Within RPBE//rev-vdW-DF2, SiF2(CH3)2* dissociation to SiF(CH3)2* + F* at the (0001) surface of ruthenium (remark: not checked against measurements) is found to have a reaction energy for separately adsorbed reactants and products of 0.85 eV.
Within optB88-vdW//rev-vdW-DF2, CH2CH* dissociation to C2H2* + H* at the (110) surface of molybdenum (remark: not checked against measurements) is found to have a reaction energy for separately adsorbed reactants and products of -1.10 eV.